First-principles data

When atomically adsorbed hydrogen on the Si termination of tetragonal WSi<sub>2</sub>(112) after preadsorption of 12.1 Si atoms per nm² (1.24 nm² surface supercell) is calculated with rev-vdW-DF2 (remark: this method missed its lab check on clean surfaces; the surface itself rearranges), the formation energy (against H2(g)) is -0.26 eV and the change in adsorption energy from the clean surface (positive if weaker) is 0.31 eV.